Crystal	Symmetry	Case	Theory	Remark	Result	measured
WTi2Al3	Amm2	on the lattice of WTi2Si3	PBEsol	-	density of states within about 0.2 eV of the Fermi level 0.846 states/eV per atom	-
cubic CrMn2Co	Fm-3m	-	r2SCAN	doubtful: the run may have ended in a false, metastable or unconverged electronic or spin state	density of states within about 0.2 eV of the Fermi level 1.091 states/eV per atom; mean Fermi velocity 1.903 10⁵ m/s; spin polarisation near the Fermi level 67.06 %; shear modulus (Hill average) 30.24 GPa; Young's modulus (Hill average) 85.16 GPa; elastic constant C11 163.9 GPa	-
rhombohedral Fe4NiGa2	R-3m	-0.75% biaxial strain in the (0001) plane	PBEsol	-	density of states within about 0.2 eV of the Fermi level 0.438 states/eV per atom; spin polarisation near the Fermi level 15.82 %; largest spin moment on one atom 2.176 μB; mean in-plane stress, positive in tension -3.419 GPa	-
tetragonal WGeO4	P4/mmm	-	LDA	-	density of states within about 0.2 eV of the Fermi level 0.536 states/eV per atom	-
tetragonal MgIrLi2	P4/mmm	-	PBEsol	doubtful	density of states within about 0.2 eV of the Fermi level 0.448 states/eV per atom; mean Fermi velocity 5.613 10⁵ m/s	-
orthorhombic Fe2Co4Si3Ge	Pmm2	+1% uniaxial strain along [001]	PBEsol	-	density of states within about 0.2 eV of the Fermi level 0.754 states/eV per atom; spin polarisation near the Fermi level -26.54 %; largest spin moment on one atom 1.977 μB; energy relative to the unstrained cell 0.892 meV/atom; uniaxial stress, positive in tension 2.764 GPa	-
monoclinic Zn2Ge3	C2/m	-	r2SCAN	-	density of states within about 0.2 eV of the Fermi level 0.366 states/eV per atom	-
rhombohedral Ni2Cu5	R-3m	-	PBEsol	-	density of states within about 0.2 eV of the Fermi level 0.760 states/eV per atom; spin polarisation near the Fermi level -48.39 %; largest spin moment on one atom 0.420 μB	-
Ti3SiB	Cmcm	-	PBEsol	-	density of states within about 0.2 eV of the Fermi level 0.721 states/eV per atom; shear modulus (Hill average) 48.72 GPa; Young's modulus (Hill average) 131.4 GPa; Poisson's ratio (Hill average) 0.348; longitudinal speed of sound in a polycrystal 6.907 km/s; transverse speed of sound in a polycrystal 3.335 km/s	-
Au3VTe4	P-42m	-	MN15-L	-	density of states within about 0.2 eV of the Fermi level 0.190 states/eV per atom	-
tetragonal Zr3Co2Cu	P4/mmm	-	r2SCAN	-	density of states within about 0.2 eV of the Fermi level 0.955 states/eV per atom	-
tetragonal YCoIn5	P4/mmm	+2.4% uniaxial strain along [001]	r2SCAN	-	density of states within about 0.2 eV of the Fermi level 0.350 states/eV per atom; energy relative to the unstrained cell 4.184 meV/atom; uniaxial stress, positive in tension 2.431 GPa	-
monoclinic Hf2NbWC4	C2/m	-	LDA	-	density of states within about 0.2 eV of the Fermi level 0.324 states/eV per atom	-
C15 PuNi2	Fd-3m	-	PBEsol	doubtful: the average over energy may be far from the value at the Fermi level itself, and can even change the other way	density of states within about 0.2 eV of the Fermi level 2.313 states/eV per atom	-
orthorhombic Ba2CaAu	Pmmn	-0.8% biaxial strain in the (100) plane	r2SCAN	-	density of states within about 0.2 eV of the Fermi level 1.143 states/eV per atom; energy relative to the unstrained cell 0.454 meV/atom; mean in-plane stress, positive in tension -0.198 GPa	-
LaCuO3	R-3c	-3% uniaxial strain along [0001], other dimensions held	PBEsol+D3(BJ)	-	density of states within about 0.2 eV of the Fermi level 0.258 states/eV per atom	-
tetragonal La2RhAl4Ge2	I4/mmm	-	r2SCAN+D3(BJ)+SOC	-	density of states within about 0.2 eV of the Fermi level 0.436 states/eV per atom	-
rhombohedral HfTaC2	R-3m	-3% biaxial strain in the (10-10) plane	SCAN	-	density of states within about 0.2 eV of the Fermi level 0.252 states/eV per atom; mean Fermi velocity 7.891 10⁵ m/s	-
tetragonal CaAuGa6	P4/mmm	at 20 GPa	r2SCAN	-	density of states within about 0.2 eV of the Fermi level 0.123 states/eV per atom	-
tetragonal Si5C3	P-4m2	at 6 GPa	TPSS	doubtful	density of states within about 0.2 eV of the Fermi level 0.243 states/eV per atom	-
orthorhombic ordered W1.5Mo0.5Si	Fmm2	-	TM	-	density of states within about 0.2 eV of the Fermi level 0.602 states/eV per atom	-
tetragonal MnCo2Tl3	P4/mmm	-	rVV10	-	density of states within about 0.2 eV of the Fermi level 0.985 states/eV per atom; spin polarisation near the Fermi level -52.50 %; largest spin moment on one atom 3.595 μB	-
tetragonal MnZn2	P4/mmm	-	LDA	not the ground state	density of states within about 0.2 eV of the Fermi level 0.873 states/eV per atom; mean Fermi velocity 3.300 10⁵ m/s; spin polarisation near the Fermi level -56.64 %; largest spin moment on one atom 2.566 μB	-
orthorhombic ordered TaGa0.75Al0.25	Pmm2	-	v2-sregTM	-	density of states within about 0.2 eV of the Fermi level 0.236 states/eV per atom	-
Sc4Pd5In	P4/mmm	-	r2SCAN-L	-	density of states within about 0.2 eV of the Fermi level 0.632 states/eV per atom	-
MnAl	Pm-3m	-	LDA	-	density of states within about 0.2 eV of the Fermi level 1.087 states/eV per atom; mean Fermi velocity 2.705 10⁵ m/s; spin polarisation near the Fermi level -82.52 %; largest spin moment on one atom 1.704 μB	MnAl (τ, P4/mmm): ordered moment 1.94 μB (for Mn)
tetragonal YSc2InP	P4/mmm	-	PBEsol	-	density of states within about 0.2 eV of the Fermi level 0.444 states/eV per atom	-
YPt2Ge2	P4/nmm	at 9 GPa	HISS+SOC	-	density of states within about 0.2 eV of the Fermi level 0.343 states/eV per atom	-
tetragonal ordered Zr0.5Ti0.5Pd	P4/mmm	-1.5% biaxial strain in the (001) plane	MS-PBEl	-	density of states within about 0.2 eV of the Fermi level 0.837 states/eV per atom; mean Fermi velocity 4.045 10⁵ m/s; energy relative to the unstrained cell 5.160 meV/atom; mean in-plane stress, positive in tension -3.089 GPa	-
A15 Mo3Al	-	+2% uniaxial strain along [111]	r2SCAN+rVV10	-	density of states within about 0.2 eV of the Fermi level 0.453 states/eV per atom	-
beta-WB	-	-1.6% uniaxial strain along [010]	LDA	-	density of states within about 0.2 eV of the Fermi level 0.392 states/eV per atom; mean Fermi velocity 6.594 10⁵ m/s	-
hexagonal Nb6FeBi2	P-62m	-	LDA	-	density of states within about 0.2 eV of the Fermi level 0.814 states/eV per atom	-